Task: estimate the rMS-RPBEl result for the (111) surface of Fe (Fm-3m) (7.9 Å film) (remark: doubtful).
Answer: maximum atom-resolved spin moment 2.887 μB

Task: estimate the PBEsol result for Ca$_{3}$MgO$_{8}$ (No. 148).
Answer: average volume per atom 12.0 Å³ per atom

Q: What does HSE06 give for Hf$_{5}$Rh$_{4}$Cu (No. 123)?
A: The mean density of states in a window of roughly ±0.2 eV centred on E$_{F}$ is 0.550 states/eV per atom.

Task: estimate the PET-MAD-S 1.6 (machine-learned potential) result for Mg$_{6}$AuGa (No. 139).
Answer: modulus of rigidity (Hill average) 14.29 GPa, Young's modulus (Voigt–Reuss–Hill average) 38.61 GPa, elastic constant C$_{11}$ 87.31 GPa, elastic constant C$_{12}$ 15.86 GPa, elastic constant C$_{13}$ 44.94 GPa and elastic constant C$_{33}$ 41.79 GPa

Q: What does r²SCAN give for a (11$\bar{2}$0) slab of CsScCdBr$_{6}$ (No. 149) (14.0 Å film) (remark: doubtful: it includes the strain energy of another functional's geometry)?
A: The specific surface energy is 0.14 J m⁻².

Q: What does SevenNet-0+D3(BJ) (machine-learned potential) give for K$_{3}$NaO$_{2}$ (No. 164) (remark: doubtful: it relaxed to a cell whose proportions differ from the given one's by over 8%)?
A: The bulk modulus B is 15 GPa.

Q: What does r²SCAN give for a (110) slab of Mo$_{4}$BSi (No. 124) (8.1 Å film)?
A: The mean density of states in a window of roughly ±0.2 eV centred on E$_{F}$ is 0.777 states/eV per atom.

Task: estimate the MACE-MPA-0 (machine-learned potential) result for a neutral cobalt-on-selenium antisite defect (site 3 of 6) in a sheet of PdCo$_{2}$Ta$_{4}$Se$_{12}$ (38-atom cell, from the pure elements).
Answer: defect formation enthalpy ΔH$_{f}$ 3.53 eV

Task: estimate the r2SCAN+SOC result for a neutral missing yttrium atom (14-fold site) in Y$_{4}$Ag$_{2}$InGa (No. 166) (32-atom cell).
Answer: mean density of states in a window of roughly ±0.4 eV centred on E$_{F}$ 0.578 states/eV per atom

Task: estimate the BEEF-vdW result for the neutral magnesium self-interstitial in MgAg$_{3}$Ga$_{3}$ (No. 148) (28-atom cell, from the pure elements) (remark: doubtful: it includes the strain energy of another functional's geometry).
Answer: defect formation enthalpy ΔH$_{f}$ -0.77 eV

Task: estimate the PBEsol result for a substitutional manganese impurity at the scandium site in Sc$_{2}$RuBi (No. 123) (1 in 16) (remark: doubtful).
Answer: substitutional energy 1.90 eV

Task: estimate the SG4 result for SrCo2Al9 (P6/mmm).
Answer: mean density of states in a window of roughly ±0.4 eV centred on E$_{F}$ 0.215 states/eV per atom

Task: estimate the r²SCAN result for a neutral Pd-on-Au antisite (next to 4 Au and 8 Pd) in Pd3Au4 (Immm) (35-atom cell).
Answer: mean density of states in a window of roughly ±0.4 eV centred on E$_{F}$ 0.731 states/eV per atom

Q: What does r²SCAN give for a (100) slab of Fe$_{4}$Pt$_{2}$Pd$_{3}$ (No. 12) (8.0 Å film)?
A: The work function Φ is 4.40 eV.

Q: What does PBEsol give for Ga$_{3}$PSb$_{2}$ (No. 156)?
A: The computed bandgap energy is 0.00 eV.

Q: What does r²SCAN give for In$_{8}$BiAs$_{9}$ (No. 8) (middle pair)?
A: The shortest Bi–Bi distance is 6.134 Å.

Task: estimate the PBEsol result for TaPt (No. 129).
Answer: average volume per atom 16.4 Å³ per atom

Task: estimate the PBEsol result for a neutral missing silver atom in BaAg$_{3}$Te$_{3}$ (No. 148) (28-atom cell, from the pure elements).
Answer: defect formation enthalpy ΔH$_{f}$ 0.99 eV

Task: estimate the BEEF-vdW result for HfZrNb$_{2}$N$_{4}$ (No. 156).
Answer: mean density of states in a window of roughly ±0.4 eV centred on E$_{F}$ 0.287 states/eV per atom

Q: What does r²SCAN give for SrCa$_{2}$Cr$_{3}$Ni$_{3}$P$_{6}$ (No. 22)?
A: The volumetric mass density is 4.637 g cm⁻³, the ⟨d$_{NN}$⟩ is 2.415 Å, the a-axis length is 5.377 Å, the unit-cell parameter b is 11.32 Å, the cell parameter along the c axis is 16.13 Å and the Sr–neighbour distance averaged over the 22 closest atoms is 3.449 Å.

Task: estimate the HSE06 result for a (11$\bar{2}$0) slab of Na$_{2}$CdSTe (No. 156) (9.1 Å film).
Answer: electron affinity χ 2.56 eV

Q: What does r²SCAN give for CaScBi2 (R-3m)?
A: The computed bandgap energy is 0.00 eV.

Task: estimate the PBEsol result for a neutral palladium-on-germanium antisite defect in La$_{3}$PdSn$_{3}$Ge$_{2}$ (No. 157) (27-atom cell, from the pure elements).
Answer: defect formation enthalpy ΔH$_{f}$ -0.58 eV

Task: estimate the r2SCAN+rVV10 result for a substitutional gold impurity at the mercury site in Cd$_{3}$HgSe$_{4}$ (No. 31) (1 in 4) (remark: doubtful: it includes the strain energy of another functional's geometry).
Answer: substitutional energy 1.56 eV

Task: estimate the PBEsol result for a (100) slab of Co$_{7}$Cu (No. 44) (3.7 Å film).
Answer: magnetization M 1.61 μB/atom

Q: What does N12 give for SrGeF$_{6}$ (No. 225)?
A: The computed bandgap energy is 6.69 eV.

Q: What does LDA give for AgInSeTe (R3m) (remark: doubtful: it includes the strain energy of another functional's geometry)?
A: The formation energy is -0.20 eV atom⁻¹.

Task: estimate the r2SCAN+D4 result for a neutral missing sodium atom in NaAgIn$_{2}$Te$_{4}$ (No. 82) (32-atom cell, from the pure elements) (remark: doubtful: it includes the strain energy of another functional's geometry).
Answer: defect formation enthalpy ΔH$_{f}$ 2.72 eV

Task: estimate the r²SCAN result for a (10$\bar{1}$0)-oriented slab of Ca$_{3}$MnGa$_{3}$Ge$_{2}$ (about 12 Å thick (on the ordered crystal's own axes), with Sr for the outermost Ca).
Answer: work function Φ 2.31 eV

Q: What does r²SCAN give for a neutral silver-on-sulfur antisite defect in NaAg$_{3}$HfS$_{4}$ (No. 215) (36-atom cell)?
A: The total spin moment m$_{s}$ of the cell is 1 μB and the maximum atom-resolved spin moment is 0.152 μB.

Task: estimate the r²SCAN result for Cd substituting for Ag in Ca4AuAg2 (R-3m) (1 in 8).
Answer: a-axis length 5.177 Å, cell parameter along the c axis 25.41 Å, ⟨d$_{NN}$⟩ (dopant site, 8-fold coordination) 3.216 Å and ΔV$_{atom}$/V$_{atom}$ 0.816 %

Q: What does PBEsol give for Ti substituting for Mo in VMo2CrN4 (P-6m2) (1 in 8)?
A: The mean density of states in a window of roughly ±0.4 eV centred on E$_{F}$ is 0.449 states/eV per atom.